First-principles data

| crystal | space group | system | method | net spin on all the In atoms [electrons] | net spin on all the Ni atoms [electrons] | net spin on all the O atoms [electrons] |
|---|---|---|---|---|---|---|
| bixbyite indium sesquioxide | No. 206 | Ni at the In position (Ni<sub>In</sub>), charge 0, spin 1/2, on the In site with 6 O at a mean 2.18 Å, about Ci symmetry | r²SCAN on HSE06 geometries | 0.01 | 0.95 | 0.04 |